the reaction O2* → 2 O* on N-terminated ε-TaN(10-11) was studied in r2SCAN+rVV10//rev-vdW-DF2 (remark: the same calculation in rev-vdW-DF2 missed its lab check; probably too high; it probably has a faster way to split; no saddle, as the path falls straight to the products; a reactant or product has no intact minimum), where its energy of the proposed path's top relative to the gas-phase reactant equals -5.03 eV.